Relaxed structures from a DFT study of a Si vacancy near the interface of SiO2 on 4H-SiC(1-100)

They can include metastable forms and reference structures, such as a clean host or a free molecule. Learned potentials proposed many of the starting structures, and made any amorphous part.

A periodic cell (C80H4O69Si111, charge -4), relaxed in r2SCAN:
264
Lattice="12.3112 0 0 0 10.0772 0 -0.1149 0.7693 25.09" pbc="T T T"
H 3.014 10.028 0.142
Si 7.632 5.164 0.207
Si 4.538 5.277 0.186
C 7.766 7.068 0.206
C 1.494 7.184 0.229
C 4.612 7.192 0.151
Si 1.481 5.294 0.319
Si 10.751 5.144 0.365
C 10.748 7.035 0.373
C 6.081 4.573 1.045
Si 6.105 2.684 1.146
Si 3.034 2.778 1.133
C 9.158 4.538 1.126
Si 3.059 7.768 1.143
Si 6.17 7.774 1.076
Si 12.297 2.648 1.165
Si 9.188 2.691 1.236
C -0.004 4.536 1.166
C 3.037 4.676 1.172
Si 9.219 7.76 1.213
Si 12.284 7.763 1.195
C 3.04 9.634 1.167
C 12.243 9.639 1.173
C 6.175 9.654 1.15
C 9.198 9.652 1.17
Si 1.506 0.191 2.049
Si 4.588 0.2 2.021
C 1.532 2.086 2.024
C 4.554 2.1 1.99
Si 7.67 0.186 2.118
Si 10.732 0.183 2.104
C 7.638 2.084 2.061
C 10.75 2.079 2.061
C 6.153 7.115 2.85
Si 6.118 5.217 2.897
Si 9.182 5.213 2.939
C 3.056 7.136 2.906
C 9.212 7.107 2.944
C 12.292 7.101 2.934
Si 12.284 5.202 2.961
Si 3.052 5.25 2.957
Si 1.516 2.701 3.832
Si 4.588 2.7 3.815
C 1.516 4.593 3.834
C 4.586 4.592 3.792
C 7.648 4.589 3.799
C 10.735 4.583 3.806
Si 1.517 7.749 3.833
Si 7.669 7.748 3.841
Si 4.605 7.766 3.8
C 1.503 9.635 3.813
C 4.589 9.648 3.762
C 7.671 9.622 3.842
C 10.744 9.627 3.822
Si 7.655 2.692 3.856
Si 10.731 2.693 3.851
Si 10.751 7.746 3.855
Si 3.063 0.174 4.709
Si 12.271 0.174 4.734
C 3.048 2.077 4.694
C 6.112 2.077 4.683
C 9.204 2.076 4.71
C 12.284 2.078 4.706
Si 6.131 0.17 4.769
Si 9.193 0.165 4.809
Si 1.509 5.227 5.625
Si 4.591 5.236 5.586
Si 7.661 5.237 5.608
Si 10.739 5.234 5.602
C 1.515 7.12 5.603
C 4.585 7.106 5.556
C 7.67 7.119 5.587
C 10.762 7.099 5.597
C 6.101 4.605 6.449
C 6.01 9.587 6.401
C 9.326 9.588 6.443
Si 3.058 2.695 6.482
Si 6.176 2.679 6.489
Si 9.157 2.682 6.52
Si 12.263 2.697 6.496
C 3.05 4.588 6.489
C 9.226 4.608 6.466
C 12.275 4.588 6.492
Si 3.072 7.756 6.471
Si 6.144 7.816 6.475
Si 9.201 7.816 6.497
Si 12.272 7.757 6.493
C -0.014 9.638 6.505
C 3.031 9.639 6.487
C 4.59 2.075 7.322
C 7.661 2.224 7.342
Si 4.65 10.242 7.324
C 1.498 2.077 7.355
C 10.749 2.085 7.392
Si 10.688 10.248 7.368
Si 1.507 10.256 7.364
Si 6.14 5.235 8.222
C 6.151 7.119 8.242
Si 3.066 5.222 8.274
Si 9.194 5.237 8.251
Si 12.256 5.225 8.274
C -0.036 7.117 8.284
C 3.066 7.116 8.265
C 9.213 7.12 8.268
Si 1.489 2.69 9.119
Si 4.615 2.688 9.064
Si 7.665 2.674 9.053
C 1.492 4.585 9.145
C 7.657 4.605 9.12
Si 1.516 7.745 9.136
Si 4.644 7.743 9.124
Si 7.682 7.814 9.144
C 4.604 9.613 9.123
Si 10.733 2.698 9.169
C 4.613 4.587 9.165
C 10.728 4.599 9.207
Si 10.715 7.76 9.165
C 1.505 9.628 9.159
C 10.758 9.635 9.179
C 7.691 9.584 9.303
C 3.055 2.043 9.91
C 6.112 2.061 9.959
C 9.197 2.072 10.022
Si 3.079 10.219 9.987
Si 6.186 10.242 9.957
Si 9.171 10.254 10.009
C -0.013 2.094 10.106
Si -0.036 10.264 10.063
Si 7.654 5.241 10.839
Si 1.487 5.233 10.9
C 1.521 7.122 10.93
C 4.669 7.108 10.933
Si 4.661 5.216 10.963
Si 10.709 5.255 10.999
C 7.685 7.11 10.97
C 10.713 7.146 10.997
Si 3.041 2.69 11.595
Si 6.077 2.66 11.684
C 3.036 4.58 11.743
Si 9.207 2.673 11.769
C 9.127 4.549 11.779
Si 3.118 7.694 11.761
Si -0.034 7.762 11.795
Si 6.185 7.807 11.826
C 3.072 9.563 11.798
C 6.115 9.676 11.801
Si -0.018 2.745 11.907
C 6.207 4.535 11.864
C -0.043 4.644 11.922
Si 9.17 7.821 11.87
C -0.019 9.622 11.888
C 9.243 9.694 11.878
C 1.612 2.046 12.642
C 4.516 2.086 12.592
C 7.604 2.108 12.634
C 10.739 2.087 12.718
Si 1.566 10.219 12.66
Si 4.587 10.268 12.661
Si 7.65 10.316 12.665
Si 10.758 10.291 12.786
O 8.71 4.924 13.166
O 3.267 6.922 13.236
O -0.059 7.103 13.318
Si 2.987 5.327 13.432
Si 7.159 4.431 13.493
O 6.376 7.489 13.487
O 8.987 7.555 13.535
Si 0.09 5.501 13.583
H 10.667 2.489 13.736
O 7.313 2.827 13.899
O 2.119 2.508 13.96
Si 3.764 2.77 14.098
H 4.548 9.853 14.087
O 1.562 5.237 14.201
O 1.698 9.731 14.222
O 7.616 9.722 14.213
O 3.99 4.4 14.344
Si 7.659 8.092 14.319
O 10.862 9.864 14.401
O 11.396 5.094 14.802
O 6.665 5.103 14.866
O 4.188 2.084 15.49
Si 1.763 9.009 15.642
O 2.802 7.754 15.74
O 7.657 7.807 15.937
Si 11.203 9.415 15.9
O 0.252 8.521 16.004
Si 11.338 4.68 16.348
Si 6.115 5.159 16.36
O 11.033 3.089 16.457
O 5.087 6.416 16.462
O 9.976 8.672 16.628
O 2.289 10.104 16.745
Si 4 7.537 16.813
O 11.52 0.597 16.866
Si 4.193 2.851 16.9
O 5.482 3.796 16.973
O 2.955 3.875 17.108
O 10.121 5.437 17.087
O 4.638 9.036 17.098
O 0.438 4.93 17.155
Si 8.513 8.346 17.224
O 7.407 5.268 17.292
Si 11.705 2.035 17.48
O 0.945 2.425 17.732
Si 3.595 10.163 17.705
Si 1.532 3.934 17.842
O 4.173 1.587 17.934
Si 8.797 5.534 18.009
O 7.785 9.634 17.966
O 3.262 7.114 18.206
O 8.686 7.142 18.347
O 11.038 2.182 18.943
O 8.901 4.364 19.155
O 3.195 9.607 19.183
O 1.81 4.341 19.381
Si 3.347 8.026 19.543
Si 8.028 10.201 19.498
O 9.605 9.811 19.621
O 7.893 1.789 19.781
O 4.833 7.786 20.121
Si 8.56 3.255 20.323
O 11.713 8.178 20.33
Si 11.284 2.178 20.544
O 2.098 7.611 20.455
O 7.023 9.317 20.473
Si 10.685 9.384 20.746
Si 1.214 4.357 20.886
O 11.551 0.655 21.035
O 0.199 3.103 21.028
O 0.392 5.755 21.048
O 9.902 2.794 21.111
Si 0.625 7.363 21.071
Si 6.111 8.068 21.074
O 6.929 6.671 21.226
O 7.776 4.187 21.428
O 2.447 4.163 21.941
O 9.686 8.971 21.931
Si 7.804 5.657 22.17
O 9.246 6.438 22.31
O 5.471 8.334 22.516
O 0.631 7.922 22.562
Si 9.381 7.892 23.073
O 2.94 8.974 23.104
Si 2.748 4.522 23.508
Si 4.475 8.93 23.634
O 4.101 5.429 23.742
O 7.326 5.476 23.707
Si 1.413 8.804 23.663
O 0.764 10.313 23.657
O 4.988 10.491 23.714
O 7.656 0.901 23.845
O 10.497 0.878 23.873
O 1.458 5.439 23.888
O 7.995 8.224 23.88
H 10.69 5.513 24.035
O 10.659 8.124 24.035
Si 11.985 1.041 24.57
Si 6.184 1.113 24.568
Si 9.075 1.206 24.614
O 2.856 3.264 24.553
O 5.966 2.725 24.735
O -0.088 2.662 24.752
O 9.085 2.83 24.807

A periodic cell (C80H4O69Si111, charge -3, net moment 1 μB), relaxed in r2SCAN:
264
Lattice="12.3112 0 0 0 10.0772 0 -0.1149 0.7693 25.09" pbc="T T T"
H 3 10.033 0.146
Si 7.626 5.17 0.201
Si 4.531 5.283 0.183
C 7.76 7.074 0.205
C 1.486 7.189 0.233
C 4.605 7.198 0.152
Si 1.477 5.298 0.318
Si 10.747 5.149 0.362
C 10.741 7.041 0.374
C 6.075 4.58 1.046
Si 6.096 2.692 1.141
Si 3.028 2.784 1.13
C 9.153 4.545 1.127
Si 3.052 7.772 1.139
Si 6.163 7.78 1.07
C 6.166 9.66 1.149
Si 9.182 2.7 1.233
Si 12.293 2.655 1.165
C 12.301 4.542 1.169
C 3.032 4.681 1.175
Si 9.212 7.766 1.209
Si 12.278 7.768 1.194
C 3.031 9.639 1.17
C 12.231 9.645 1.186
C 9.19 9.66 1.173
Si 1.498 0.198 2.049
Si 4.579 0.206 2.016
C 1.526 2.092 2.027
C 4.548 2.106 1.991
Si 7.658 0.194 2.106
Si 10.72 0.193 2.105
C 7.631 2.091 2.061
C 10.744 2.088 2.066
Si 6.111 5.223 2.892
Si 9.177 5.219 2.933
C 3.049 7.142 2.909
C 6.148 7.122 2.851
C 9.206 7.115 2.946
C 12.284 7.109 2.939
Si 12.282 5.208 2.959
Si 3.048 5.255 2.955
Si 1.514 2.708 3.829
Si 4.582 2.706 3.81
Si 7.644 2.704 3.847
Si 10.732 2.707 3.847
C 1.512 4.6 3.837
C 4.582 4.597 3.794
C 7.643 4.597 3.799
C 10.731 4.596 3.81
Si 7.661 7.749 3.833
Si 1.512 7.754 3.833
Si 4.598 7.769 3.798
C 1.493 9.641 3.817
C 7.66 9.629 3.838
C 10.729 9.634 3.843
C 4.58 9.651 3.762
Si 10.743 7.748 3.85
Si 3.056 0.181 4.707
Si 12.269 0.187 4.734
C 3.044 2.082 4.695
C 6.108 2.079 4.68
C 9.199 2.091 4.708
C 12.28 2.087 4.708
Si 6.115 0.174 4.757
Si 9.171 0.201 4.761
Si 1.509 5.231 5.625
Si 4.589 5.234 5.586
Si 7.654 5.232 5.605
Si 10.736 5.239 5.604
C 1.509 7.125 5.605
C 4.582 7.106 5.557
C 7.664 7.119 5.587
C 10.752 7.12 5.604
C 6.021 9.585 6.395
C 9.358 9.578 6.431
Si 3.059 2.698 6.481
Si 6.177 2.676 6.483
Si 9.164 2.7 6.517
Si 12.269 2.708 6.495
C 3.05 4.59 6.491
C 6.103 4.601 6.452
C 9.225 4.617 6.468
C 12.273 4.599 6.494
Si 3.069 7.755 6.475
Si 6.134 7.809 6.476
Si 9.186 7.756 6.508
Si 12.274 7.756 6.502
C -0.031 9.641 6.505
C 3.029 9.639 6.483
C 4.595 2.074 7.32
C 7.677 2.208 7.333
Si 4.652 10.243 7.325
C 1.498 2.082 7.356
C 10.752 2.098 7.398
Si 1.509 10.263 7.371
Si 10.725 10.282 7.415
Si 6.139 5.232 8.225
C 6.153 7.117 8.241
Si 3.067 5.222 8.277
Si 9.197 5.23 8.26
Si 12.26 5.228 8.281
C -0.034 7.12 8.287
C 3.068 7.117 8.266
C 9.215 7.116 8.275
Si 1.494 2.694 9.124
Si 4.618 2.688 9.065
Si 7.674 2.671 9.056
C 1.494 4.587 9.147
C 7.658 4.599 9.116
Si 1.522 7.746 9.143
Si 4.646 7.741 9.127
C 4.612 9.613 9.118
Si 10.739 2.707 9.184
C 4.615 4.587 9.164
C 10.731 4.603 9.211
Si 7.682 7.804 9.153
Si 10.723 7.757 9.177
C 1.51 9.631 9.159
C 10.767 9.638 9.19
C 7.714 9.581 9.276
C 3.06 2.044 9.91
Si 6.196 10.241 9.947
C 6.121 2.059 9.952
C 9.202 2.072 10.025
Si 3.087 10.221 9.989
Si 9.181 10.254 10.025
C -0.008 2.097 10.111
Si -0.023 10.268 10.079
Si 7.656 5.235 10.842
Si 1.491 5.234 10.907
C 1.524 7.124 10.932
C 4.672 7.107 10.931
Si 4.663 5.215 10.966
Si 10.714 5.256 11.009
C 7.689 7.107 10.966
C 10.717 7.148 10.999
Si 3.046 2.691 11.598
Si 6.082 2.659 11.684
C 3.04 4.581 11.744
Si 9.212 2.675 11.777
C 9.129 4.55 11.781
Si 3.123 7.694 11.764
Si -0.027 7.763 11.802
Si 6.189 7.804 11.826
C 3.08 9.563 11.795
C 6.13 9.675 11.784
Si -0.012 2.748 11.917
C 6.21 4.534 11.861
C -0.039 4.646 11.926
Si 9.173 7.82 11.876
C -0.012 9.624 11.891
C 9.248 9.694 11.877
C 1.619 2.045 12.645
C 4.523 2.085 12.589
C 7.608 2.108 12.634
C 10.743 2.088 12.721
Si 1.576 10.219 12.668
Si 4.599 10.268 12.652
Si 7.655 10.317 12.668
Si 10.764 10.291 12.794
O 8.708 4.927 13.164
O 3.274 6.922 13.235
O -0.057 7.104 13.319
Si 2.992 5.327 13.437
Si 7.158 4.432 13.499
O 6.379 7.491 13.481
O 8.987 7.555 13.532
Si 0.093 5.503 13.593
H 10.672 2.488 13.741
O 7.312 2.826 13.896
O 2.129 2.508 13.958
Si 3.774 2.768 14.103
H 4.577 9.844 14.074
O 1.567 5.238 14.201
O 1.711 9.723 14.222
O 7.615 9.721 14.208
O 3.999 4.399 14.339
Si 7.659 8.091 14.325
O 10.861 9.857 14.399
O 11.396 5.095 14.804
O 6.658 5.107 14.863
O 4.2 2.082 15.49
Si 1.767 9.004 15.648
O 2.804 7.748 15.743
O 7.657 7.808 15.937
Si 11.203 9.413 15.904
O 0.253 8.52 15.998
Si 11.342 4.681 16.354
Si 6.118 5.158 16.365
O 11.035 3.091 16.457
O 5.089 6.413 16.467
O 9.973 8.672 16.626
O 2.292 10.103 16.745
Si 4 7.532 16.82
O 11.522 0.6 16.859
Si 4.2 2.846 16.905
O 5.488 3.792 16.974
O 2.96 3.868 17.106
O 0.448 4.93 17.149
O 10.131 5.443 17.095
O 4.638 9.031 17.102
Si 8.511 8.347 17.229
O 7.42 5.265 17.28
Si 11.706 2.036 17.481
O 0.946 2.425 17.733
Si 3.596 10.159 17.71
Si 1.537 3.932 17.841
O 4.179 1.582 17.935
Si 8.802 5.534 18.012
O 7.782 9.635 17.966
O 3.26 7.11 18.211
O 8.683 7.143 18.349
O 11.036 2.179 18.942
O 8.9 4.367 19.159
O 3.191 9.605 19.186
O 1.811 4.343 19.38
Si 3.342 8.024 19.548
Si 8.024 10.204 19.498
O 9.601 9.811 19.62
O 7.891 1.791 19.782
O 4.827 7.785 20.13
Si 8.56 3.255 20.324
O 11.707 8.176 20.333
Si 11.283 2.177 20.542
O 2.094 7.612 20.462
O 7.019 9.32 20.474
Si 10.681 9.386 20.744
Si 1.211 4.356 20.881
O 11.548 0.655 21.038
O 0.199 3.101 21.026
O 9.902 2.794 21.112
O 0.389 5.754 21.051
Si 0.619 7.361 21.07
Si 6.109 8.072 21.073
O 6.929 6.676 21.231
O 7.777 4.187 21.432
O 2.443 4.164 21.941
O 9.682 8.977 21.934
Si 7.801 5.657 22.168
O 9.243 6.439 22.321
O 5.472 8.339 22.521
O 0.622 7.921 22.565
Si 9.377 7.897 23.072
O 2.933 8.976 23.108
Si 2.742 4.524 23.502
Si 4.469 8.934 23.628
O 4.095 5.432 23.745
O 7.32 5.479 23.709
Si 1.404 8.805 23.66
O 0.758 10.315 23.672
O 4.976 10.498 23.717
O 7.648 0.907 23.848
O 10.49 0.88 23.879
O 1.454 5.441 23.892
O 7.993 8.235 23.886
H 10.687 5.514 24.035
O 10.654 8.13 24.039
Si 11.977 1.044 24.573
Si 6.173 1.12 24.562
Si 9.067 1.212 24.611
O 2.851 3.269 24.556
O 5.959 2.732 24.736
O -0.095 2.664 24.759
O 9.08 2.836 24.809

A periodic cell (C80H4O69Si111, charge -2), relaxed in r2SCAN:
264
Lattice="12.3112 0 0 0 10.0772 0 -0.1149 0.7693 25.09" pbc="T T T"
Si 7.629 5.175 0.198
Si 4.534 5.287 0.179
C 7.764 7.079 0.207
C 1.491 7.193 0.234
C 4.61 7.202 0.154
H 3.021 10.038 0.156
Si 1.48 5.302 0.313
Si 10.75 5.154 0.358
C 10.745 7.046 0.375
C 6.079 4.586 1.049
Si 6.1 2.699 1.141
Si 3.03 2.79 1.124
C 9.156 4.551 1.129
Si 3.057 7.775 1.135
Si 6.167 7.784 1.067
Si 9.187 2.705 1.231
Si 12.297 2.659 1.159
C 12.305 4.546 1.168
C 3.036 4.686 1.176
Si 9.216 7.77 1.209
Si 12.282 7.771 1.191
C 3.04 9.642 1.18
C 12.236 9.648 1.186
C 6.172 9.666 1.158
C 9.193 9.664 1.179
Si 1.501 0.202 2.045
Si 4.588 0.212 2.019
C 1.53 2.096 2.025
C 4.551 2.111 1.993
Si 7.666 0.2 2.11
Si 10.725 0.196 2.104
C 7.636 2.098 2.064
C 10.748 2.091 2.064
Si 6.114 5.229 2.887
Si 9.182 5.224 2.928
Si 3.048 5.261 2.949
C 3.054 7.148 2.912
C 6.152 7.128 2.855
C 12.287 7.112 2.941
Si 12.285 5.212 2.953
C 9.208 7.12 2.951
Si 1.515 2.712 3.821
Si 4.575 2.716 3.8
Si 7.652 2.714 3.84
Si 10.74 2.71 3.839
C 1.514 4.604 3.835
C 4.584 4.607 3.796
C 7.647 4.605 3.802
C 10.733 4.599 3.81
Si 1.514 7.757 3.829
Si 4.603 7.771 3.792
Si 7.666 7.755 3.834
C 1.499 9.644 3.816
C 10.736 9.636 3.845
C 4.588 9.655 3.779
Si 10.747 7.751 3.851
C 7.668 9.637 3.854
Si 3.053 0.188 4.704
Si 6.125 0.199 4.742
Si 12.275 0.189 4.731
C 3.044 2.087 4.694
C 6.106 2.092 4.674
C 9.206 2.091 4.703
C 12.284 2.089 4.707
Si 9.188 0.198 4.784
Si 1.508 5.234 5.618
Si 4.587 5.24 5.582
Si 7.659 5.239 5.602
Si 10.739 5.237 5.6
C 1.512 7.126 5.604
C 4.589 7.123 5.563
C 7.67 7.133 5.598
C 10.75 7.123 5.61
C 5.985 9.603 6.411
Si 3.048 2.707 6.474
Si 6.143 2.688 6.46
Si 9.188 2.692 6.494
Si 12.273 2.709 6.489
C 3.05 4.598 6.489
C 6.104 4.605 6.451
C 9.222 4.61 6.47
C 12.274 4.599 6.493
Si 3.063 7.754 6.478
Si 6.142 7.792 6.49
Si 9.199 7.784 6.518
Si 12.277 7.755 6.502
C -0.015 9.639 6.503
C 3.028 9.638 6.481
C 9.348 9.605 6.467
C 4.583 2.083 7.32
C 7.661 2.221 7.306
Si 4.609 10.263 7.349
C 1.498 2.083 7.357
C 10.756 2.094 7.393
Si 1.508 10.265 7.376
Si 10.733 10.272 7.405
Si 6.131 5.221 8.225
C 6.149 7.108 8.247
Si 3.062 5.221 8.277
Si 9.207 5.222 8.256
Si 12.262 5.224 8.279
C -0.032 7.116 8.287
C 3.066 7.115 8.267
C 9.22 7.106 8.276
Si 1.491 2.692 9.126
Si 4.606 2.691 9.069
Si 7.667 2.662 9.07
C 1.493 4.584 9.148
C 7.659 4.583 9.099
Si 1.519 7.741 9.147
Si 4.635 7.731 9.134
C 4.598 9.608 9.121
Si 10.746 2.701 9.178
C 4.612 4.584 9.165
C 10.733 4.595 9.21
Si 10.729 7.747 9.18
Si 7.685 7.757 9.153
C 1.508 9.627 9.16
C 10.774 9.629 9.184
C 7.704 9.545 9.277
C 3.057 2.04 9.911
C 6.116 2.048 9.944
Si 6.17 10.234 9.946
C 9.199 2.058 10.01
Si 3.074 10.217 10.002
Si 9.2 10.242 10.016
C -0.01 2.091 10.11
Si -0.021 10.262 10.082
Si 7.654 5.215 10.839
Si 1.489 5.228 10.911
C 1.524 7.118 10.932
C 4.669 7.101 10.931
Si 4.658 5.208 10.97
Si 10.718 5.247 11.01
C 7.687 7.09 10.961
C 10.718 7.138 10.999
Si 3.042 2.686 11.603
Si 6.077 2.649 11.687
C 3.038 4.575 11.744
Si 9.211 2.662 11.771
C 9.129 4.538 11.771
Si 3.119 7.686 11.77
Si -0.027 7.755 11.806
Si 6.186 7.79 11.825
C 3.078 9.557 11.797
C 6.135 9.663 11.767
Si -0.013 2.742 11.92
C 6.209 4.523 11.854
C -0.04 4.639 11.928
Si 9.175 7.803 11.874
C -0.012 9.616 11.89
C 9.24 9.68 11.856
C 1.617 2.038 12.646
C 4.522 2.076 12.586
C 7.607 2.097 12.624
Si 4.6 10.26 12.648
C 10.738 2.076 12.713
Si 1.573 10.211 12.678
Si 7.655 10.308 12.66
Si 10.763 10.28 12.789
O 8.707 4.916 13.15
O 3.277 6.914 13.235
O -0.058 7.097 13.319
Si 2.992 5.32 13.442
Si 7.159 4.423 13.502
O 6.379 7.485 13.473
O 8.982 7.547 13.525
Si 0.09 5.496 13.601
H 10.659 2.475 13.733
O 7.314 2.814 13.885
O 2.13 2.505 13.955
Si 3.775 2.76 14.108
H 4.607 9.823 14.063
O 1.566 5.23 14.2
O 1.716 9.715 14.224
O 7.614 9.713 14.194
O 4.004 4.39 14.332
Si 7.657 8.083 14.327
O 10.844 9.838 14.384
O 11.39 5.088 14.803
O 6.658 5.1 14.858
O 4.203 2.071 15.488
O 2.797 7.737 15.744
Si 1.763 8.995 15.656
O 7.652 7.806 15.933
Si 11.195 9.407 15.898
O 0.244 8.514 15.986
Si 11.339 4.679 16.358
Si 6.117 5.152 16.366
O 11.028 3.089 16.455
O 5.085 6.405 16.455
O 9.964 8.669 16.618
O 2.287 10.094 16.748
O 11.519 0.602 16.835
Si 3.997 7.523 16.822
Si 4.201 2.837 16.907
O 5.489 3.783 16.965
O 2.959 3.859 17.097
O 0.449 4.926 17.142
O 10.129 5.445 17.094
O 4.634 9.023 17.095
Si 8.506 8.346 17.232
O 7.421 5.263 17.273
Si 11.703 2.032 17.476
O 0.943 2.42 17.724
Si 3.595 10.149 17.712
Si 1.537 3.927 17.836
O 4.177 1.573 17.934
Si 8.8 5.532 18.012
O 7.778 9.635 17.963
O 3.264 7.1 18.214
O 8.677 7.141 18.347
O 11.036 2.165 18.937
O 8.897 4.365 19.158
O 3.193 9.595 19.187
O 1.813 4.339 19.374
Si 8.024 10.203 19.497
Si 3.343 8.015 19.551
O 9.6 9.803 19.616
O 7.893 1.789 19.783
O 4.827 7.778 20.136
Si 8.562 3.253 20.324
O 11.705 8.17 20.336
Si 11.285 2.171 20.538
O 2.094 7.605 20.465
O 7.02 9.318 20.473
Si 10.68 9.382 20.742
Si 1.212 4.351 20.875
O 11.547 0.65 21.039
O 0.204 3.094 21.02
O 9.907 2.793 21.109
O 0.389 5.747 21.053
Si 0.618 7.355 21.07
Si 6.112 8.07 21.072
O 6.933 6.676 21.235
O 7.783 4.185 21.437
O 2.444 4.162 21.939
O 9.682 8.98 21.936
Si 7.805 5.656 22.167
O 9.245 6.439 22.332
O 5.48 8.344 22.523
O 0.623 7.916 22.567
Si 9.378 7.901 23.071
O 2.937 8.977 23.11
Si 2.746 4.525 23.495
Si 4.474 8.937 23.624
O 4.098 5.434 23.746
O 7.32 5.48 23.711
Si 1.407 8.805 23.654
O 0.762 10.316 23.673
O 4.976 10.5 23.728
O 7.65 0.908 23.854
O 10.492 0.881 23.884
O 1.458 5.441 23.893
O 7.997 8.243 23.893
H 10.69 5.514 24.034
O 10.655 8.136 24.042
Si 11.981 1.047 24.569
Si 6.176 1.124 24.563
Si 9.07 1.215 24.61
O 2.856 3.272 24.556
O 5.962 2.735 24.741
O -0.091 2.667 24.758
O 9.08 2.839 24.811
